DFT results

(001)-oriented tetragonal Au<sub>6</sub>CuIn<sub>2</sub> surface (P4<sub>2</sub>/mnm, tetragonal), 8.0 Å film | optB88-vdW | computed E<sub>g</sub>: 0.0 eV
Ru<sub>2</sub>Co<sub>2</sub>NiSi<sub>10</sub>, thin film exposing the (110) face, about 9 Å thick (on the ordered crystal's own axes), with W for the outermost Co | HSE12 | computed E<sub>g</sub>: 0.0 eV
(10-10)-oriented hexagonal BaIrO<sub>3</sub> surface (P6<sub>3</sub>mc, hexagonal), 9.9 Å film | DFT-PBEsol | computed E<sub>g</sub>: 0.0 eV [lab value: bulk BaIrO3 (9R, C2/m): optical gap 0.15 eV (single crystal, approximate, gap opening below the 180 K magnetic transition)]
K2VBr6 (C2/m), (110) surface, 11.7 Å film | DFT-HSE06 | computed E<sub>g</sub>: 1.9 eV
Zr3PdAu2Zn3 (P-62m), (10-10) surface, 12.9 Å film | HISS | computed E<sub>g</sub>: 0.0 eV
(010)-oriented orthorhombic SrMgAgAl<sub>2</sub> surface (Imm2, orthorhombic), 9.0 Å film | DFT-r2SCAN | computed E<sub>g</sub>: 0.0 eV
tetragonal WFePt<sub>2</sub> (P4/mmm, tetragonal) | DFT-HSE06 | computed E<sub>g</sub>: 0.0 eV
tetragonal ScZr<sub>2</sub>Ni<sub>2</sub> (P4/mbm, tetragonal) | DFT-r2SCAN | computed E<sub>g</sub>: 0.0 eV